DFT results

Al4As3Bi [P3m1, no. 156] was studied in PBEsol (remark: without LO-TO splitting), where its highest phonon wavenumber at q = 0 (without LO–TO splitting) equals 353 cm⁻¹.
Within LDA, Sc3InN4 [C2/m] (-3% biaxial strain in the (001) plane, other dimensions held) is found to have a hole eff. mass (directional harmonic avg.) of 0.611 mₑ.